Computed values

## Pt-Au compound PtAu$_4$ (Cmmm, no. 65)
r²SCAN results
E$_{form}$: 0.07 eV/atom

## strontium tin sulfide Sr$_2$SnS$_4$ (Ama2, no. 40)
r²SCAN+rVV10 results
mean Bader basin volume V$_{Bader}$ of Sr: 19.4 Å^3
mean Bader basin volume V$_{Bader}$ of Sn: 17.3 Å^3
mean Bader basin volume V$_{Bader}$ of S: 32.6 Å^3

## Y-Mg-Co compound Y$_2$MgCo$_2$ (Immm, no. 71)
r²SCAN results
mean Bader basin volume V$_{Bader}$ of Y: 17.6 Å^3
mean Bader basin volume V$_{Bader}$ of Mg: 8.9 Å^3
mean Bader basin volume V$_{Bader}$ of Co: 28.5 Å^3

## CsCaPdF6 (Imma)
r²SCAN shifted to the HSE06 gap results
refractive index extrapolated to infinite wavelength: 1.66
optical permittivity ε$_{opt}$: 2.75
refractive index at a wavelength of 589 nm: 1.73
optical anisotropy Δn in the long-wavelength limit: 0.143
589 nm birefringence: 0.277
Abbe's number: 8.3